Calculated properties

clean Cu(111) vs. amorphous SiO<sub>2</sub> with 4.1 OH/nm², initial uptake of tetrakis(dimethylamido)hafnium after the inhibitor 2,2,6,6-tetramethyl-3,5-heptanedione (enol) (100 Pa; a full layer wherever it stays), precursor at 10 Pa by transition-state theory on optB88-vdW//r2SCAN+rVV10 (no better than guessing on published processes) (remark: r2SCAN+rVV10 missed its lab check on sticking probabilities; first steps on ideal surfaces, not a film's selectivity; one patch of a glass that a learned potential made; the limits are for a further step that takes 1 s or no time; the slab has a lower form; this approach missed its lab check on selectivity; uptake on Cu(111) may be too high; uptake on SiO2 is rough) -> log10 uptake-rate ratio, Cu(111) over SiO<sub>2</sub>, at 250 °C (lower bound) 2.1, log10(uptake rate on Cu(111) / uptake rate on SiO<sub>2</sub>) at 250 °C, upper limit 10.6